SiO$_2$ on (001) silicon, Si atom (bonded to 1 F at 1.61 Å and 3 Si at 2.34 to 2.42 Å; bonded to the added F; 0.7 Å into the Si from the interface) at a Si dangling bond (backed by three Si, a model of the Pb1 centre) with added F (charge 0; at the interface) in a stack by PBEsol ΔSCF on HSE06 geometries (remark: atoms' shifts narrowly missed their lab check; one small model of the interface; the frozen core made Si's shifts 12% too large in test molecules) -> binding-energy shift of the Si 2p photoemission line from its mean position in the defect-free Si interior 1.10 eV, Si 2p ΔBE (initial-state part, ref. mean BE inside the Si without the defect) 0.65 eV, final-state component of the Si 2p CLS (vs. defect-free Si interior average) 0.45 eV